Task: estimate the GGA-PBEsol result for Lu₃InN₄ [I4/mmm, no. 139].
Answer: elastic constant C33 336.2 GPa, elastic constant C44 131.4 GPa, ν_H 0.212, polycrystalline longitudinal sound velocity 5.640 km s⁻¹, S-wave velocity of the polycrystalline material 3.408 km s⁻¹ and Θ_D (elastic) 477.1 K

Q: What does GGA-PBEsol give for HfZrTi₂Si₄ [Pm, no. 6] (-1.5% strain applied along the [010] axis)?
A: The average volume per atom is 15.8 Å³/atom.